Carbon-site aluminum in Si2CN4 (space group No. 41) (μ_Al = -3.26 eV and μ_C = 0 eV, referenced to the elements) was studied in r²SCAN with HSE06 band edges (remark: the host itself is unstable; the chemical potentials are unsure; not converged with the cell's size; an unsure finite-size correction; not checked against measurements), where its formation energy with Fermi level at valence band top (charge +3) equals 2.29 eV. As on Si's site in α-quartz SiO2 (space group P3221) (charge 0, spin 1/2, about C2 symmetry) was studied in PBEsol on HSE06 geometries (remark: this charge is never the stable one), where its net spin on all the As atoms equals 0.37 electrons, its net spin on all the O atoms equals 0.61 electrons and its net spin on all the Si atoms equals 0.02 electrons. Slip by 1/2[1-11] on (110) in NiAl (space group Pm-3m) was studied in PBEsol on r²SCAN geometries (remark: not checked against measurements), where its unstable stacking fault energy (also relaxed sideways) equals 755 mJ/m². Within ωB97M-V//ωB97X-D3(BJ), the gas-phase dissociation HONO → NO + OH (parent molecule: nitrous acid) (remark: not checked against measurements) is found to have a bond dissociation energy at 0 K of 2.06 eV. an isolated pair of neutral Ba and La atoms (lowest electronic state found, relative to the separate atoms) was studied in scalar-relativistic ωB97M-V (remark: not checked against measurements), where its interaction energy (0.8 Å apart) equals 797.3 eV, its interaction energy (0.9 Å apart) equals 511.5 eV, its interaction energy (1 Å apart) equals 341.6 eV, its interaction energy (1.1 Å apart) equals 237.2 eV, its interaction energy (1.2 Å apart) equals 168.6 eV and its interaction energy (1.3 Å apart) equals 121.1 eV. the aqueous cleavage of the Si-O bond of Si(OSiH3)F2-OSiH3 (a cluster model of SiO2) by HF2⁻ (3 further explicit waters, etchant at 1 mol/L, associative path) was studied in ωB97M-V/C-PCM//B3LYP-D4 (remark: this method missed its lab check), where its Gibbs energy of the product complex relative to the separated reactants (25 °C) equals -9.9 kJ/mol. Within transition-state theory on optB88-vdW//r²SCAN+rVV10, the reaction N-H* + Ru(EtCp)2 → N-Ru(EtCp)* + EtCpH (Ru(EtCp)2 = bis(ethylcyclopentadienyl)ruthenium) at a full inhibitor layer of trichloro(propyl)silane (bound by Si(nPr)Cl3 + H* → SiC3H7Cl2* + HCl; 2.6 per nm²), less one molecule per cell, on amorphous Si3N4 surface with 4.3 NH2 nm⁻² and 4.3 NH nm⁻² (A = 1.16 nm², P = 10 Pa) (remark: not checked against measurements; its edge-sharing tetrahedra may be unusually reactive; one patch of a glass that a learned potential made; the slab has a lower form; with estimated vibrations) is found to have a Arrhenius activation energy of the reaction from the adsorbed state (250 °C) of 3.48 eV, a log10 of the rate constant of the reaction from the adsorbed state in s⁻¹ (250 °C) of -20.6, a log10 of the reverse rate constant in s⁻¹ (250 °C) of 6.0 and a log10 of the reaction probability per collision (250 °C) of -30.4. Within LAK on r²SCAN geometries, a Ga atom (with a share of the trapped electrons; neighbours O at 1.82, 1.85 and 1.87 Å; nearest metal In at 2.62 Å; 1.87 Å from the defect) at an O vacancy (charge 0; the missing O was bonded to 2 In and 1 Ga; nearest metals Ga at 1.9 Å, In at 1.9 Å, In at 2.4 Å, Zn at 3.3 Å and Zn at 3.4 Å) in low-density a-InGaZnO4 (ρ = 4.75 g/cm³) (remark: such values missed their lab check; a learned potential made the glass; the structure isn't a minimum in HSE06) is found to have a quadrupole coupling C_Q of ⁷¹Ga of 12.2 MHz and a field-gradient asymmetry η of 0.59. In-doped layered hexagonal GaN (33.3% of cation sites, layers held flat) (film constrained in plane to the (0001) net of the wurtzite phase, equibiaxial strain -3%, alloy modeled by one Ga32In16N48 SQS) was studied in r²SCAN+rVV10 (remark: not checked against measurements), where its energy relative to the wurtzite film equals 624.2 meV per formula unit. The B step (close-packed, with a triangular microfacet) on the (111) surface of NiSi2 (fluorite structure, unreconstructed, terrace ending in a whole Si-Ni-Si layer, one layer high, from the vicinal (331) surface with terraces 7.7 Å wide, second lowest-energy edge termination in PBEsol at midway chemical potentials, whose least coordinated atom is Ni with 4 neighbours, with 1 fewer Si atom per period than the crystal and its terraces would have, for the Si atom with 6 neighbours within 2.80 Å) was studied in GGA-PBEsol, where its outward displacement from the bulk site (normal to the vicinal surface) equals 0.02 Å and its mean change in its bond lengths from the bulk equals -0.5 %. Within transition-state theory on RPBE, an isolated Cu adatom on Co(0001) whose top layer contains Si at a fraction of 1/4 (remark: not checked against measurements; the added element's arrangement is assumed) is found to have a rate per path of hopping in the easiest direction (25 °C) of 5.4e+10 s⁻¹. Within harmonic transition-state theory on RPBE//rev-vdW-DF2, Ta(NH3)I2* → Ta(NH2)(HI)I* on the N-terminated ε-TaN(10-11) surface (remark: the barrier may be far too high, as the path may not begin at the reactant's lowest pose; only an estimate, as no saddle converged) is found to have a log10 of the forward rate constant in s⁻¹ (200 °C) of -6.4, a log10 of the forward rate constant in s⁻¹ (300 °C) of -3.2, a log10 of the forward rate constant in s⁻¹ (400 °C) of -0.9 and a log10 of the backward rate constant in s⁻¹ (300 °C) of 8.0.